formula  case  theory  remark  log10(uptake rate on Cl-terminated Si / uptake rate on SiO₂) at 150 °C (lower bound)  log10(uptake rate on Cl-terminated Si / uptake rate on SiO₂) at 250 °C (lower bound)  log10(uptake rate on Cl-terminated Si / uptake rate on SiO₂) at 350 °C (lower bound)  upper bound on log10 of the ratio of the uptake rate on Cl-terminated Si to that on SiO₂ at 150 °C  upper bound on log10 of the ratio of the uptake rate on Cl-terminated Si to that on SiO₂ at 250 °C  upper bound on log10 of the ratio of the uptake rate on Cl-terminated Si to that on SiO₂ at 350 °C
Cl-terminated Si(100)-(2×1) (one Cl per dimer atom) vs. a-SiO₂ (4.1 OH/nm²)  initial uptake of HfCl4 with no inhibitor, precursor at 10 Pa  transition-state theory on rev-vdW-DF2//r²SCAN+rVV10 (no better than guessing on published processes)  this method missed its lab check on sticking probabilities; first steps on ideal surfaces, not a film's selectivity; one patch of a glass that a learned potential made; the limits are for a further step that takes 1 s or no time; the slab has a lower form; this approach missed its lab check on selectivity; uptake on Cl-terminated Si is rough  -39.0  -34.3  -30.7  -29.3  -24.3  -20.5